## TaWMo2P4 (space group P3m1), (11-20) surface, 8.1 Å film
PET-OMat-S (machine-learned potential) results
surface energy: 2.29 J/m²

## Rb2CrH5 (space group P4/mmm), neutral H vacancy (2-fold site), 32-atom cell
TM results
remark: not the ground state
net spin moment of the cell: 13 μB
largest spin moment on one atom: 3.204 μB

## tetragonal Cd2SeTe (space group P4/nmm)
PBEsol results
volume: 24.8 Å³ per atom

## orthorhombic MoP2 (molybdenum diphosphide) (space group Cmc21), Br_P (4-fold site), substitution level 1/24
HISS results
density of states within about 0.4 eV of the Fermi level: 0.114 states/eV per atom

## trigonal Pt2Ge (space group P31m), Cu_Ge (site 1 of 2), substitution level 1/9
LDA results
density of states within about 0.4 eV of the Fermi level: 0.428 states/eV per atom

## orthorhombic Cu2GeS3 (copper germanium sulfide) (space group Imm2), (010) surface, 16.5 Å thick film
SG4 results
density of states within about 0.2 eV of the Fermi level: 0.077 states/eV per atom

## orthorhombic CuLaCaSe2Te (space group Cmcm), Pb_Cu, substitution level 1/6
vdW-DF3-opt1 results
substitution energy: 2.19 eV

## monoclinic GeSiO4 (space group Pc)
PBEsol results
remark: doubtful
hole mass (harmonic mean over directions): 3.748 m_e